At the PBE level, N substituting for O in LiCrO2 in C2/m (1 in 16) shows a net spin magnetization integrated over the cell of 1 μB and a max. atomic spin moment ms of 2.293 μB.

According to PBEsol+D3(BJ), Zn substituting for Al in AlCl3 in C2/m (under -1.5% of biaxial strain in the (001) plane, 25% Zn) (remark: doubtful: the moment doesn't fit the electron count, so bands are partly filled on this k-mesh) has a net spin magnetization integrated over the cell of 0.868 μB and a max. atomic spin moment ms of 0.127 μB.

According to PBE, a Ga atom occupying a Si lattice site in Ge1 N2 O1 Si1 in Cm (1 in 6) has a net spin magnetization integrated over the cell of 0.995 μB and a max. atomic spin moment ms of 0.081 μB.

According to PBE, a Si atom occupying a P lattice site (site 2 of 4) in ordered In₀.₆Ga₀.₄P₀.₈As₀.₂ in Cm (1 in 12) (remark: doubtful) has a net spin magnetization integrated over the cell of 0.053 μB and a max. atomic spin moment ms of 0.003 μB.

According to r²SCAN, the neutral P vacancy in zinc-blende aluminum monophosphide in F-43m (54-atom cell) (remark: doubtful: the moment doesn't fit the electron count, so bands are partly filled on this k-mesh) has a net spin magnetization integrated over the cell of 0.750 μB and a max. atomic spin moment ms of 0.039 μB.

At the PBE+D3(BJ) level, a S atom occupying a Cl lattice site in Cl1 H1 Na2 in C2/m (under +0.5% of biaxial strain in the (10-10) plane ({211} on the underlying cubic axes), 1 in 9) shows a net spin magnetization integrated over the cell of 1 μB and a max. atomic spin moment ms of 0.875 μB.

According to BLYP, an Y atom occupying a Sr lattice site in double perovskite Sr₂CoReO₆ (10% Y) (remark: doubtful) has a net spin magnetization integrated over the cell of 9 μB and a max. atomic spin moment ms of 2.312 μB.

According to PBEsol, the neutral Sr self-interstitial in rock-salt strontium monoxide in Fm-3m (32-atom cell) (remark: doubtful) has a net spin magnetization integrated over the cell of 0.444 μB and a max. atomic spin moment ms of 0.010 μB.

According to r²SCAN, a F atom occupying an O lattice site in layered lithium niobite (1 in 16) (remark: doubtful) has a net spin magnetization integrated over the cell of 0.125 μB and a max. atomic spin moment ms of 0.018 μB.

At the PBEsol+D3 level, the neutral As vacancy in gallium monoarsenide (GaAs) in Cmc2₁ (under +1% of biaxial strain in the (10-10) plane, 32-atom cell) (remark: doubtful) shows a net spin magnetization integrated over the cell of 0.122 μB and a max. atomic spin moment ms of 0.010 μB.

At the PBEsol level, As substituting for S (site 1 of 6) in CdZnS2 in P3m1 (5.56% As) (remark: doubtful: the moment doesn't fit the electron count, so bands are partly filled on this k-mesh) shows a net spin magnetization integrated over the cell of 0.749 μB and a max. atomic spin moment ms of 0.117 μB.

According to PBE, a Se atom occupying a Br lattice site (site 2 of 2) in Br1 Cl2 Li3 in P3m1 (1 in 8) has a net spin magnetization integrated over the cell of 1 μB and a max. atomic spin moment ms of 0.337 μB.

According to PBE, a Ti atom occupying an Al lattice site in aluminium trifluoride (AlF₃) in Pm-3m (1 in 8) has a net spin magnetization integrated over the cell of 1 μB and a max. atomic spin moment ms of 0.712 μB.

According to PBEsol, an Al atom occupying a Hg lattice site (site 3 of 3) in ordered Cd₀.₄Hg₀.₆Te in R3m (16.7% Al) (remark: doubtful) has a net spin magnetization integrated over the cell of 0.280 μB and a max. atomic spin moment ms of 0.058 μB.

At the r2SCAN+D3(BJ) level, the neutral B self-interstitial in B1 Ga1 Sb2 in P-4m2 (64-atom cell) (remark: doubtful: the moment doesn't fit the electron count, so bands are partly filled on this k-mesh) shows a net spin magnetization integrated over the cell of 0.838 μB and a max. atomic spin moment ms of 0.068 μB.

According to LDA, a Bi atom occupying a Se lattice site (next to 3 W) in ordered W₀.₅Mo₀.₅Se₂ in P-6m2 (1 in 16) (remark: doubtful) has a net spin magnetization integrated over the cell of 0.001 μB and a max. atomic spin moment ms of 0.000 μB.

At the AM05 level, an Ag atom occupying a Cd lattice site (3-fold site) in Cd4 K1 P3 in R-3m (under -3% of biaxial strain in the (0001) plane, 25% Ag) (remark: doubtful) shows a net spin magnetization integrated over the cell of 0.001 μB and a max. atomic spin moment ms of 0.000 μB.

According to PBEsol, the neutral Br vacancy in a sheet of Ba1 Br1 I1 (36-atom cell) has a net spin magnetization integrated over the cell of 1 μB and a max. atomic spin moment ms of 0.023 μB.

According to PBE+D3(BJ), the neutral N self-interstitial in zinc-blende gallium mononitride in F-43m (32-atom cell) has a net spin magnetization integrated over the cell of 1.074 μB and a max. atomic spin moment ms of 0.181 μB.

At the r²SCAN level, a neutral Zn vacancy (site 1 of 3) in 9R-ZnS in R3m (24-atom cell) (remark: doubtful: the moment doesn't fit the electron count, so bands are partly filled on this k-mesh) shows a net spin magnetization integrated over the cell of 1.575 μB and a max. atomic spin moment ms of 0.237 μB.

At the PBEsol level, a neutral Be-on-As antisite in ordered KBeAs₀.₅P₀.₅ in P-6m2 (24-atom cell) (remark: doubtful: the moment doesn't fit the electron count, so bands are partly filled on this k-mesh) shows a net spin magnetization integrated over the cell of 0.785 μB and a max. atomic spin moment ms of 0.064 μB.

According to PBEsol, a Bi atom occupying a Ti lattice site in Hf1 O9 Sr3 Ti2 in P-3m1 (1 in 4) has a net spin magnetization integrated over the cell of 0.929 μB and a max. atomic spin moment ms of 0.205 μB.

At the PBE level, a neutral In vacancy in spinel CdIn2O4 in Fd-3m (28-atom cell) shows a net spin magnetization integrated over the cell of 3 μB and a max. atomic spin moment ms of 0.375 μB.

At the PBE level, C substituting for N (site 6 of 8) in GeSi5N8 in Pm (1 in 24) shows a net spin magnetization integrated over the cell of 1 μB and a max. atomic spin moment ms of 0.377 μB.